When Ru(CH2C(CH)CH2)(CO)3 adsorbed on Ru(10-11) is calculated with optB88-vdW//rev-vdW-DF2 (remark: the same calculation in rev-vdW-DF2 missed its lab check), the E_f (vs. Ru(s), CH4(g), H2O(g), H2(g)) is 5.81 eV.
We ran HSE06 on fluorine incorporated in place of oxygen in the amorphous InGaZnO4 network (replacing O that was bonded to Zn at 1.92, 1.95 and 2.22 Å and In at 2.09 Å, Fermi energy at the conduction band edge, with respect to ½F2 and ½O2) (remark: a learned potential made the glass; not checked against measurements; one site in one model) and found that its defect formation energy E^f[X^q] for q = +1 is -1.10 eV.
We ran optB88-vdW//rev-vdW-DF2 on EtCp adsorbed on Mo(110) (remark: the same calculation in rev-vdW-DF2 missed its lab check) and found that its ΔE_form (ref. CH4(g) and H2(g)) is 4.62 eV.
We ran r²SCAN+rVV10//rev-vdW-DF2 on BBB on Rh(111) (remark: the same calculation in rev-vdW-DF2 missed its lab check; the slab's lower magnetic state isn't used) and found that its ΔE_form (ref. BH3(g) and H2(g)) is -4.20 eV.